SrLiAuGeS2Se2 in P1 by GGA-PBEsol -> mean distance from Au to its 4 nearest neighbours 2.637 Å